Simulation summary

Formula  Symmetry  Case  Theory  Result
hexagonal ZnCsP  P-6m2, no. 187  -  RPA@r2SCAN  enthalpy of formation -0.54 eV/atom
AgCu2Ru5  Cm  -  r²SCAN  enthalpy of formation 0.32 eV/atom
hexagonal GaAlFe6B  P-6, no. 174  spin-unpolarized  MS-PBEl  near-Fermi-level density of states (DOS, window half-width ≈ 0.2 eV) 1.468 states/eV per atom; relative energy vs. the run started from ferromagnetic order 552.1 meV per Fe atom
hexagonal In2AuNi3  P6/mmm, no. 191  -  LDA  enthalpy of formation -0.06 eV/atom
tetragonal MoTi4  I4/m, no. 87  uniaxially strained by +1% along [100]  r²SCAN  unit-cell parameter c 3.205 Å; density 5.663 g/cm3; average nearest-neighbor distance ⟨d_NN⟩ 2.660 Å; d_min(Mo–first shell) 2.637 Å; d_max from Mo to its first coordination shell 2.694 Å; average Poisson strain -0.430 %
monoclinic C4MnNTe5  C2/c, no. 15  -  rVV10  near-Fermi-level density of states (DOS, window half-width ≈ 0.4 eV) 0.450 states/eV per atom; spin polarization ratio near the Fermi energy -6.12 %
tetragonal Lu2PrMg5  I4/mmm, no. 139  -  PET-OMat-S (machine-learned potential)  frequency of the lowest Γ-point optical mode (negative values denote imaginary frequencies) 60.94 cm^-1
Mg6TiO8  Fm-3m  -  GGA-PBEsol  V/N 10.0 A^3/atom